GGA-PBEsol gives Ag₂BaS₃SeSi in P1, no. 1 a hole effective mass (harmonic mean over directions) of 0.377 mₑ, a Hill-averaged shear modulus G_H of 17.87 GPa, a VRH Young's modulus of 47.43 GPa, a Poisson's ratio from the Hill-averaged bulk and shear moduli of 0.327 and a polycrystalline P-wave velocity of 3.717 km s⁻¹.
TPSS predicts that IrKS₂ in P6₃/mmc, no. 194 has a hole effective mass (harmonic mean over directions) of 0.979 mₑ.
optPBE-vdW gives GaAl3As3Sb in R3m a hole effective mass (harmonic mean over directions) of 0.143 mₑ and a maximum zone-centre phonon frequency ω_max of the modelled cell of 360.4 cm⁻¹.
mTASK gives BrClHNa in Cm, no. 8 a hole effective mass (harmonic mean over directions) of 2.454 mₑ.
LAK gives CsSbZn in P6̄m2, no. 187 a hole effective mass (harmonic mean over directions) of 0.130 mₑ.
WC gives H₆InRb₃ in Fm3̄m, no. 225 a hole effective mass (harmonic mean over directions) of 1.672 mₑ.
r²SCAN+SOC predicts that Pb₃STe₄Zn₂ in Cm, no. 8 has a hole effective mass (harmonic mean over directions) of 0.635 mₑ.
GGA-PBEsol gives Ga2BP3 in P3m1 a hole effective mass (harmonic mean over directions) of 0.241 mₑ, a Hill-averaged shear modulus G_H of 65.11 GPa, a VRH Young's modulus of 160.8 GPa, an elastic constant C11 of 183.7 GPa and an elastic constant C12 of 54.75 GPa.
r²SCAN+D4 predicts that Cs₆OSTe in P3m1, no. 156 (remark: doubtful) has a hole effective mass (harmonic mean over directions) of 1.692 mₑ.
GGA-PBEsol gives LiORb in P4/nmm, no. 129 (remark: doubtful) a hole effective mass (harmonic mean over directions) of 1.076 mₑ.
r²SCAN gives AlNbO₆Pb₂ in Fm3̄m, no. 225 a hole effective mass (harmonic mean over directions) of 0.454 mₑ.
GFN1-xTB (tight binding) predicts that MoS₅TeW₂ in Cm, no. 8 (remark: doubtful) has a hole effective mass (harmonic mean over directions) of 1.136 mₑ.